With PET-OMAD-S (machine-learned potential), we obtain for VZr<sub>2</sub>CN<sub>2</sub> in No. 156 a cell volume per atom of 10.9 A^3/atom.